AlPS4 (space group I222) by r2SCAN+rVV10 => calculated band gap 2.8 eV
Bi2GaAlO6 (space group Pm, monoclinic) by HSE06 => calculated band gap 3.2 eV
Cs7FeO2 (space group P3) by r²SCAN => calculated band gap 0.0 eV
La3NSe3 (space group Pnma, orthorhombic) by r²SCAN => calculated band gap 1.6 eV